surface reaction cyclo[C(CH3)CH2CH2CHCHCH](ads) → cyclo[C(CH3)CH2CHCHCHCH](ads) + H(ads) on Mo(110); rev-vdW-DF2 (remark: not checked against measurements); ΔrE for separately adsorbed species -0.57 eV
clean Ru(0001), reaction Hf(NMe2)4 → C8H23HfN4* + H* (by C-H scission; Hf(NMe2)4 = tetrakis(dimethylamido)hafnium) at a full inhibitor layer of hexafluoroacetylacetone (enol) (bound by Hhfac → C5HO2F6* + ½ H2; 2.5 per nm²), 1.57 nm² cell; r2SCAN+rVV10 (remark: not checked against measurements; a product has no bond to the surface, and might desorb; the inhibitors move aside, over an unknown barrier); ΔE_rxn (separated reactants → adsorbed products) -1.17 eV